DFT results

Calculations on a substitutional P impurity at the S site in perovskite strontium hafnium sulfide (space group Pnma, #62) with the study of a defect (r2SCAN+rVV10, against HSE06's band edges) yield an emission peak energy of 0.67 eV and a defect capture barrier Eb (classical) of 0.21 eV.